compound; space group; theory; ΔHf [eV per atom]
orthorhombic BaRh5P2; #71; DFT (r2SCAN); -0.7